crystal, space group, functional, remark, computed VBM–CBM gap [eV]
Si7C5, Pmc21, DFT-HSE06, -, 0.00
Sr₆YAlB₆O₁₈, R-3, DD-RSH-CAM with spin-orbit coupling, -, 8.89
Mg2Sn3Se8, P213, DFT-HSE06, -, 1.39
AgLiNa₂O₂, Ibam, DD-RSH-CAM with spin-orbit coupling, -, 3.50
gallium molybdate (Ga₂Mo₃O₁₂), R-3, DFT-HSE06, -, 5.12
SnCd₇BeSi₇As₁₂P₄, P1, B3LYP, -, 1.39
InPd₂Ni₂AcLa₄, Pmmm, DFT-r2SCAN, -, 0.00
Ru₄ThCs₃Si₂P₂, P4/nmm, r2SCAN+rVV10, -, 0.00
Tb₂BaO₄, Cmcm, DFT-HSE06, 4f levels left out, 4.28
gadolinium tungstate (Gd₂W₃O₁₂), Pbcn, DFT-HSE06, -, 6.19
Pd₃Fr₂Se₄, Fmmm, DFT-r2SCAN, -, 1.27
IrAsTe, P2₁3, DD-r2SCANH with spin-orbit coupling, -, 1.28
Ba₅B₁₈, P4/mmm, r2SCAN+rVV10, -, 0.00
Dy₁₅AsO₂₄, P1, DFT-HSE06, 4f levels left out, 4.59
strontium thioaluminate (SrAl₂S₄), I422, DFT-HSE06, -, 4.95
TiBiSbO₆, P312, DFT-HSE06, -, 3.09